A Cl atom (bonded to Nb; Cl-Nb 2.36 Å; one of 4 alike) of intact adsorbed NbCl5 on α-cristobalite SiO2(101) with 4.9 single silanols per nm² (coverage 0.61 per nm²) was studied in r2SCAN ΔSCF on r2SCAN+rVV10 geometries (remark: its lab check passed, but had no case like this), where its Cl 2p3/2 BE (vs. E_vac of the adsorbate-free surface, one-point calibration to experiment) equals 204.67 eV.
A Cl atom (bonded to Al of the surface) of reacted HCl (split into Cl (on Al) and H (on O)) on bare amorphous Al2O3 substrate (surface coverage 0.90 nm⁻²) was studied in HSE06 ΔSCF on r2SCAN+rVV10 geometries (remark: its lab check passed, but had no case like this; one small patch, and a learned potential made the glass; other products may be lower), where its Cl 2p3/2 BE (vs. E_vac of the adsorbate-free surface, one-point calibration to experiment) equals 204.38 eV.
Within r2SCAN ΔSCF on r2SCAN+rVV10 geometries, a Cl atom (bonded to Si) of intact adsorbed SiCl4 on Ru(0001) (clean surface) (surface coverage 0.99 nm⁻²) (remark: its lab check passed, but had no case like this; at best metastable, as a reacted form is lower; a charge-transfer final state, so the main line may lie higher) is found to have a Cl 2p3/2 core-level binding energy (CLBE, Fermi-level reference, aligned to one measured peak) of 200.82 eV.